Calculated properties

HfTiSSe3 (C2/m); PET-OMat-S (machine-learned potential) (remark: doubtful: it includes the strain energy of another functional's geometry); formation energy -1.3 eV per atom
Y2Pd2Au (P4/mbm); rMS-RPBEl; calculated band gap 0.0 eV
La3Ga3Al (P-1), neutral Al-on-La antisite (AlLa) (next to 2 Al, 6 Ga and 4 La), 28-site supercell; r2SCAN meta-GGA (remark: doubtful: a reported test of magnetic order or of stability may not show what is said of it); largest shift of a host atom 1.885 Å
Ni5Ga2Si (I4/mmm), neutral Si-on-Ni antisite (next to 8 Ni and 4 Si), 32-atom cell, from the pure elements; DFT (PBEsol); formation energy -0.3 eV
WMoRu5Ir (Amm2); DFT (PBEsol); volume 14 Å³ per atom
Y6UO12 (R-3), N substituting for O (4-fold site), 1 in 24; r2SCAN meta-GGA (remark: doubtful: it includes the strain energy of another functional's geometry); substitution energy 5.7 eV
Hf2Ti2Se7Te, neutral Se-site vacancy (VSe) (site 7 of 7) in a sheet, 36-site supercell; HSE06 hybrid DFT; work function 5.0 eV
SrCaAu2Ga2 (P-3m1), (11-20) surface, 9.1 Å thick film; r²SCAN+SOC (remark: doubtful: it includes the strain energy of another functional's geometry); surface energy 1.0 J/m²
HgGeF6 (R-3), Ag on the Hg site (AgHg), site fraction 1/4; optB88-vdW; net spin moment of the cell 0.999 μB; largest spin moment on one atom 0.602 μB
LaNiO3 (R-3c); r²SCAN+rVV10; density of states within about 0.4 eV of the Fermi level 0.116 states/eV per atom; spin polarisation near the Fermi level 92.83 %; largest spin moment on one atom 1.006 μB
Pt4S5Te3 (Pm), neutral S-site vacancy (VS) (site 5 of 5), 24-site supercell; r²SCAN-L; density of states within about 0.4 eV of the Fermi level 0.310 states/eV per atom
V (Im-3m), Ni substituting for V, 1 in 32; r²SCAN+rVV10; substitution energy -0.5 eV